crystal, symmetry, case, functional, result
ZrSi5C6, P-4m2, -, HSE06 hybrid DFT, theoretical smallest valence-to-conduction band gap at the same k-point 1.556 eV
zinc lanthanum bismuth oxide Zn2LaBiO6, #148, sheared by +1.8% between the [11-20] and [1-100] axes, HSE06 hybrid DFT, theoretical smallest valence-to-conduction band gap at the same k-point 3.443 eV; ΔE vs. the undeformed cell 0.870 meV atom⁻¹; shear stress τ 1.085 GPa